Y2GeSb, (001) thin film, about 8 Å thick (on the ordered crystal's own axes), with Sc for the outermost Y by PBEsol -> nearest-neighbor distance averaged over all atoms 2.832 Å, thickness between the outermost atoms 6.718 Å, distance from a substituted site to the nearest host atom in the film 2.870 Å
InGa5N2As4 (space group Pm), Sb substituting for As (site 3 of 4), 1 in 8 by r²SCAN+rVV10 (remark: doubtful: it includes the strain energy of another functional's geometry) -> energy of substitution 0.91 eV
CoPt4Ni4 (space group I4/mmm) by r2SCAN -> a-axis lattice constant 7.961 Å, unit-cell edge length c 3.696 Å, mass density 15.23 g/cm3, nearest-neighbor distance averaged over all atoms 2.583 Å, shortest interatomic distance 2.529 Å
ZrB2, (10-11) thin film, about 13 Å thick, with Ta for the outermost Zr by HSE06 -> computed E_gap 0.00 eV
B7P4AsSb2 (space group Cm, monoclinic), neutral Li interstitial, 42-atom cell by HSE06 -> computed widest band gap in the vicinity of the Fermi level 1.259 eV, computed energy of the lowest unoccupied state relative to the highest occupied state 0.000 eV
InAu2Y2 (space group P4/mbm, tetragonal) by r²SCAN+SOC -> electronic DOS in a window of about ±0.4 eV centered on the Fermi energy 0.548 states/eV per atom
ordered Cd0.5Zn0.5Se0.5Te0.5 (space group I212121, orthorhombic), Hg replacing Zn, 1 in 8 by LDA (remark: doubtful: it includes the strain energy of another functional's geometry) -> energy of substitution 0.74 eV
D022 Pt3V, Cu replacing vanadium, 1 in 8 by PBEsol (remark: doubtful: the cells may be in different spin or electronic states, so their differences needn't come from the stated change) -> spin polarisation in the vicinity of the Fermi level 2.36 %, total spin magnetic moment of the cell 0.282 μ_B, largest local magnetic moment (spin contribution) 0.531 μ_B
AlCu2Ag2 (space group P3m1, trigonal), Au replacing Cu (site 4 of 4), 25% Au by rev-vdW-DF2 -> electronic DOS in a window of about ±0.4 eV centered on the Fermi energy 0.289 states/eV per atom
CdSnO3 (space group R3c) by MACE-MPA-0 (machine-learned potential) (remark: without LO-TO splitting) -> highest phonon wavenumber at q = 0 (without LO–TO splitting) 665 cm^-1
Al2Au3 (space group R-3m, rhombohedral), neutral Au vacancy (12-fold site), 35-atom cell by SOGGA -> electronic DOS in a window of about ±0.4 eV centered on the Fermi energy 0.330 states/eV per atom
NiIr2Sc3 (space group P-3m1, trigonal), Pd replacing Ir (site 2 of 3), 1 in 12 by HSE12 -> electronic DOS in a window of about ±0.4 eV centered on the Fermi energy 0.376 states/eV per atom